Calculated properties

At the DFT-r2SCAN level, a fluorine–phosphorus defect pair (Fᵢ–P_Si) in alpha-quartz SiO₂ (remark: P_Si–F_i(0) is lower with its parts further apart) shows a transition level ε(0/+1) measured from the VBM of 0.32 eV.
According to r²SCAN with HSE06 band edges, F on O's site in Ga(IO3)3 [P63] (site 6c at 0.05 0.22 0.89) has a transition level ε(-1/+1) measured from the VBM of 2.75 eV and a transition level ε(-1/+1) measured down from the CBM of 2.15 eV.